DFT results

AgSn3P4 (Pm-3m), (210) surface by GGA-PBEsol => surface energy 0.64 J/m^2